Calculated properties

* TaSe2 (tantalum diselenide) (space group R-3m, #166), uniaxial [11-20] strain of -1.5%: rev-vdW-DF2 calculated bandgap energy 0.00 eV; vs measured: unstrained TaSe2 (2H, P63/mmc): band gap = 0 eV (a metal, no gap)
* Ti3Cu2 (space group I4/mmm, #139), in the unit cell of Zr3Cu2: r²SCAN density of states within about 0.2 eV of the Fermi energy 1.224 states/eV per atom
* Al2BPAs2 (space group P3m1), +0.5% biaxial strain in the (0001) plane: LDA E_strained − E_unstrained 0.491 meV/atom, average in-plane stress (tensile positive) 0.856 GPa
* Ti2TaS5Se (space group P3m1, #156), at p = 3 GPa: rVV10 mean atomic volume 18.9 Å³ per atom